Computed values

crystal & space group & functional & remark & formation enthalpy [eV/atom] \\
\hline
Pb$_{2}$ZnHgTe$_{4}$ & P2/m & PBEsol & - & -0.20 \\
AsTe$_{2}$ & R$\bar{3}$m & optB86b-vdW & - & 0.06 \\
C$_{9}$H$_{10}$N$_{2}$ & P2$_{1}$ & r²SCAN+D3(BJ) & - & -0.07 \\
HfIr$_{7}$ & Fm$\bar{3}$m & PET-OMat-S (machine-learned potential) & - & -0.39 \\
Ti$_{2}$Cu$_{3}$Ga & Cmmm & r2SCAN & doubtful & -0.13 \\
ordered TiBr$_{2.5}$Cl$_{0.5}$ & Amm2 & rVV10 & - & -1.57 \\
Li6PSe5Cl & F-43m & HSE06 & - & -1.05 \\
HfZrSnO6 & P3m1 & PBEsol & - & -2.89 \\
LiLa$_{2}$AuO$_{2}$Te$_{2}$ & P$\bar{4}$m2 & TM & - & -2.13 \\
NbGaF3 & Pm-3m & PET-MAD-S 1.6 (machine-learned potential) & - & -1.81 \\
HfZrSe2Te2 & P-3m1 & rMS-RPBEl & doubtful: it includes the strain energy of another functional's geometry & -1.06 \\
Ti$_{4}$MoAl$_{3}$ & P4/mmm & WC & doubtful: it includes the strain energy of another functional's geometry & -0.34 \\
Hf$_{2}$Pt$_{2}$S$_{3}$Se$_{5}$ & Pm & rev-vdW-DF2 & - & -0.92 \\
VMoO$_{5}$ & P4/n & PBEsol & doubtful & -2.18 \\
Zr2PtPd & P21/m & PBEsol & - & -0.90 \\
TaTi2 & Fd-3m & rMS-RPBEl & - & 0.22 \\